Simulation summary

With r2SCAN+rVV10, we obtain for a TiSi2(010) (Fddd)/hexagonal InN(11-20) junction a shortest distance across of 1.72 Å and an interface dipole of -0.07 eV. With r2SCAN+rVV10, we obtain for a D8m W5Si3(110)/cubic CsAu(110) junction a shortest distance across of 2.59 Å and an interface dipole of 2.36 eV. With r2SCAN+rVV10, we obtain for a tetragonal YSi2(103)/tetragonal TbPO4(110) junction a shortest distance across of 2.26 Å and an interface dipole of 0.21 eV. Calculations on a hexagonal V2AlC(0001)/cubic AlAs(110) junction with r2SCAN+rVV10 yield a shortest distance across of 2.36 Å and an interface dipole of 0.64 eV. With r2SCAN+rVV10, we obtain for an orthorhombic LaRh(010)/tetragonal ZnGeAs2(100) junction a shortest distance across of 2.46 Å and an interface dipole of -1.57 eV. With r2SCAN+rVV10, we obtain for a cubic TiW(110) [bcc (110)]/orthorhombic BaSiN2(010) junction a shortest distance across of 3.56 Å and an interface dipole of 2.75 eV. With r2SCAN+rVV10, we obtain for a cubic TiIr3(110)/tetragonal CuGaS2(110) junction a shortest distance across of 2.26 Å and an interface dipole of 0.00 eV. With r2SCAN+rVV10, we obtain for Fm-3m Ag(111) on I-42d SiO2(101) a shortest distance across of 2.27 Å.